First-principles data

Calculations on the (100) surface of Ga4AlPAs4 (Imm2) (8.0 Å film) with PBEsol+D3 (remark: doubtful: the k-points may have missed a band edge, or a crossing of bands) yield an electron affinity of 3.98 eV.

Calculations on GeS (R3m) with GLLB-SC yield a theoretical energy gap of 0.74 eV. Experiment gives GeS (orthorhombic, Pnma) a band gap of 1.65 eV (direct).

With rSCAN, we obtain for the AuIn4 (100) surface (C2/m) (9.1 Å film) (remark: doubtful: it includes the strain energy of another functional's geometry) an E_surf of 0.41 J/m^2.

With HSE06@PBE, we obtain for a sheet of MgI2 an electron affinity of 2.24 eV.

With PET-MAD-S 1.6 (machine-learned potential), we obtain for Ta substituting for W in RuWO5 (Pmma) (1 in 4) a substitutional energy of -2.54 eV.

Calculations on the GaAl (100) surface (C2/m) (14.2 Å film) with PET-OMAD-S (machine-learned potential) yield an E_surf of 0.68 J/m^2.

With PBE+D3(BJ), we obtain for the Zr(Hf) defect in HfSnS4 (P-3m1) (1 in 4) a theoretical widest band gap in the vicinity of the Fermi level of 0.842 eV and a theoretical HOMO-LUMO energy gap ΔE_HL of 0.842 eV.

With PBE, we obtain for the (11-20) surface of In2PAs (R-3m) (9.8 Å film) a vacuum work function of 4.51 eV.

Calculations on a neutral Y-on-Sc antisite (site 2 of 2) in Y2Sc3N5 (C2/m) (30-atom cell) with PBE yield a theoretical HOMO-LUMO energy gap ΔE_HL of 0.000 eV.

With PBE0@PBE, we obtain for W3S4Se2 (P3m1) a theoretical widest band gap in the vicinity of the Fermi level of 1.855 eV and a theoretical HOMO-LUMO energy gap ΔE_HL of 1.855 eV.

With optB88-vdW, we obtain for a two-dimensional crystal of aluminum chloride (C2/m) (3 layers) a hole effective mass m_h* harmonically averaged over directions of 1.864 m0.

Calculations on Hf2ZrSnO8 (I-42m) with PBEsol yield a hole effective mass m_h* harmonically averaged over directions of 1.557 m0.

Calculations on the neutral B(i) defect in ZrTi3N4 (Cmmm) (32-atom cell) with PBE yield a displacement d_max of the most displaced host atom of 1.363 Å.

Calculations on B2 nickel monoaluminide (Pm-3m) with r²SCAN yield an electronic DOS in a window of about ±0.4 eV centered on the Fermi energy of 0.422 states/eV per atom and a max. Γ phonon freq. (computed cell) of 362.8 cm-1.

Calculations on the neutral V(O) defect in CsOs2O6 (I41/amd) (36-atom cell, from the pure elements) with PW91 (remark: doubtful: it includes the strain energy of another functional's geometry) yield a defect formation enthalpy ΔH_f of 2.88 eV.

With PBEsol, we obtain for the Fe3Ni2 (110) surface (C2/m) (3.8 Å film) a theoretical energy gap of 0.00 eV.